Calculated properties

r2SCAN gives zinc in an interstitial position (Znᵢ) in zincblende gallium(III) arsenide in No. 216 (charge +1, 1 unpaired electron) a distance from Zn to As (the 4 nearest As) of 2.53 Å, a stretching force constant between Zn and As (the 4 nearest As) of 3.1 eV/Å², a distance from Zn to Ga (the 6 nearest Ga) of 2.92 Å and a stretching force constant between Zn and Ga (the 6 nearest Ga) of 1.4 eV/Å².